DFT results

## ordered TiSi0.5Ge1.5 in C2, #5
DFT (LDA) results
density of states within about 0.2 eV of the Fermi energy: 0.366 states/eV per atom